Simulation summary

At the PBE level, Mg2La12InPb (space group P1) shows a mean distance from Pb to its 12 nearest neighbours of 3.581 Å.